Computed values

K3AmSi2O7 (Cmcm) / DFT-r2SCAN / electron effective mass mn* (density of states): 13 m_0 / Nc at room temperature: 1.2e+21 cm⁻³ / ΔE to next CB (same spin): 0.00 eV / separation between the spin-up and spin-down conduction band minima: 1.39 eV / hole mass: 21 m_0 / valence-band density-of-states effective mass: 11 m_0